[r2SCAN+rVV10 with PBEsol's Born charges and ε∞] perovskite cell of 4 SrTiO3 units with 1 of its titanium atoms replaced by hafnium, (110) film clamped to the lattice of SrRuO3, space group P1, pseudocubic axes a ≤ b, single domain at 0 K and fixed strain (remark: this method missed its lab check; a very soft mode makes the permittivity uncertain normal to the film; for one orientation of the dopants; the cell is polar, so this may be a frozen ferroelectric's response; omits the quantum motion that keeps real SrTiO3 non-polar): mean static relative permittivity = 117, static dielectric constant εs normal to the film plane = 166, zero-frequency relative permittivity along a = 121, b-axis static k value = 143, εc(0) = 85.7